Simulation summary

We ran r²SCAN on a neutral vacant Ba site (Va_Ba) (site 2 of 2) in Ba3YNb2O9 (barium yttrium niobium oxide) in #164 (30-atom supercell, elemental reference states) and found that its defect formation energy is 2.92 eV.

We ran GGA-PBEsol on neutral interstitial N (N_i) in K2HfTaO6 (potassium hafnium tantalum oxide) in #225 (40-atom supercell, elemental reference states) and found that its defect formation energy is 0.78 eV.

We ran MACE-MPA-0 (machine-learned potential) on a neutral vacant Au site (Va_Au) in Co3AuN (cobalt gold nitride) in #221 (35-atom supercell, elemental reference states) and found that its defect formation energy is 1.19 eV.

We ran r2SCAN+rVV10 on a neutral Nb vacancy (next to 3 Al, 3 Co, 9 Fe and 1 Nb) in Nb3Fe7CoAl in P3m1 (36-atom cell, from the pure elements) (remark: not the ground state; doubtful: it includes the strain energy of another functional's geometry) and found that its defect formation energy is 3.63 eV.

When a neutral Sb vacancy in La5Ge2Sb in Fmmm (32-atom cell, from the pure elements) is calculated with HSE (remark: doubtful: it includes the strain energy of another functional's geometry), the defect formation energy is 3.93 eV.

When a neutral vacant Ta site (Va_Ta) (site 2 of 2) in C2 In1 P1 Ta4 in #187 (32-atom supercell, elemental reference states) is calculated with WC (remark: doubtful: it includes the strain energy of another functional's geometry), the defect formation energy is 2.74 eV.

We ran GGA-PBEsol on a neutral vacant S site (Va_S) (site 1 of 5) in Mg2 S5 Se1 Zn4 in #8 (36-atom supercell, elemental reference states) and found that its defect formation energy is 3.76 eV.

We ran MACE-MPA-0 (machine-learned potential) on a neutral native O interstitial (O_i) in Cd1 K1 N3 O6 in #146 (33-atom supercell, elemental reference states) and found that its defect formation energy is -0.60 eV.

We ran mBEEF on a neutral vacant Pb site (Va_Pb) (next to 3 S, 2 Se and 1 Te) in Pb8 S5 Se1 Te2 in #10 (32-atom supercell, elemental reference states) (remark: doubtful: it includes the strain energy of another functional's geometry) and found that its defect formation energy is 1.90 eV.

We ran HSE on a neutral Ca antisite on the Na site (Ca_Na) in Na3Ca3InP4 (sodium calcium indium phosphide) in #186 (44-atom supercell, elemental reference states) (remark: doubtful: it includes the strain energy of another functional's geometry) and found that its defect formation energy is -0.10 eV.

When a neutral In-on-Pd antisite in Y2Rh3PdIn2 in P3m1 (32-atom cell, from the pure elements) is calculated with r2SCAN+rVV10, the defect formation energy is 0.40 eV.

We ran GGA-PBEsol on a neutral vacant Ti site (Va_Ti) (site 1 of 3) in C8 Si5 Ti3 in #6 (32-atom supercell, elemental reference states) and found that its defect formation energy is 3.14 eV.